Calculated properties

A full inhibitor layer of methanethiol (bound by MeSH → CH3S* + ½ H2) on Mo (110), bare (lateral cell area 1.54 nm², 7.8 molecules per square nanometre) was studied in RPBE//r2SCAN+rVV10 (remark: r2SCAN+rVV10 missed its lab check on layers' densities and losses; its electronic state is in doubt), where its average reaction energy per molecule equals -1.14 eV and its reaction energy for returning the most weakly bound molecule to the layer equals 0.03 eV. A full inhibitor layer of pinacolborane (bound by HBpin → BC6H12O2* + ½ H2) on W (110), bare (lateral cell area 1.48 nm², 2.7 molecules per square nanometre) was studied in rev-vdW-DF2//r2SCAN+rVV10 (remark: r2SCAN+rVV10 missed its lab check on layers' densities and losses; this form may be reached only by further steps), where its average reaction energy per molecule equals -1.60 eV and its reaction energy for returning the most weakly bound molecule to the layer equals -1.16 eV. Within r2SCAN+rVV10, a full inhibitor layer of hexanethiol (bound by HexSH + OH* → C6H13S* + H2O) on amorphous HfO2 with 6.7 OH/nm² (lateral cell area 1.19 nm², 4.2 molecules per square nanometre) (remark: this method missed its lab check on layers' densities and losses; one patch of a glass that a learned potential made; the full layer is unfavourable at 200 °C and 100 Pa) is found to have an average reaction energy per molecule of -0.12 eV and a reaction energy for returning the most weakly bound molecule to the layer of 0.08 eV. A full inhibitor layer of (dimethylamino)trimethylsilane (bound by SiMe3(NMe2) → SiC5H14N* + ½ H2) on Cu (110), bare (lateral cell area 1.08 nm², 1.9 molecules per square nanometre) was studied in optB88-vdW//r2SCAN+rVV10 (remark: r2SCAN+rVV10 missed its lab check on layers' densities and losses), where its average reaction energy per molecule equals -0.62 eV and its reaction energy for returning the most weakly bound molecule to the layer equals -0.61 eV. Within optB88-vdW//r2SCAN+rVV10, a full inhibitor layer of 3-hexyne (bound by hexyne + H* → C6H11*) on amorphous SiO2 with 4.1 OH/nm² (lateral cell area 1.45 nm², 3.4 molecules per square nanometre) (remark: r2SCAN+rVV10 missed its lab check on layers' densities and losses; one patch of a glass that a learned potential made; the slab has a lower form; this layer may not form) is found to have an average reaction energy per molecule of -1.58 eV. Within optB88-vdW//r2SCAN+rVV10, a full inhibitor layer of imidazole (bound by imidazole → imidazole*) on amorphous Al2O3 with 7.2 OH/nm² (lateral cell area 1.11 nm², 1.8 molecules per square nanometre) (remark: r2SCAN+rVV10 missed its lab check on layers' densities and losses; one more molecule would fit; one patch of a glass that a learned potential made; the slab has a lower form) is found to have an average reaction energy per molecule of -1.29 eV and a reaction energy for returning the most weakly bound molecule to the layer of -1.08 eV. A full inhibitor layer of butyltrihydroxysilane (bound by Si(nBu)(OH)3 + NH2* → SiC4H11O3* + NH3) on amorphous Si3N4 with 4.3 NH2 and 4.3 NH per nm² (1.16 nm² cell, 3.4 molecules per nm²) was studied in optB88-vdW//r2SCAN+rVV10 (remark: r2SCAN+rVV10 missed its lab check on layers' densities and losses; one patch of a glass that a learned potential made; the slab has a lower form), where its average reaction energy per molecule equals -1.66 eV and its reaction energy for returning the most weakly bound molecule to the layer equals -1.82 eV. Within optB88-vdW//r2SCAN+rVV10, a full inhibitor layer of bis(dimethylamino)dimethylsilane (bound by SiMe2(NMe2)2 → SiC6H17N2* + ½ H2) on bare Ru(0001) (1.57 nm² cell, 1.9 molecules per nm²) (remark: r2SCAN+rVV10 missed its lab check on layers' densities and losses) is found to have an average reaction energy per molecule of -1.17 eV and a reaction energy for returning the most weakly bound molecule to the layer of -0.69 eV.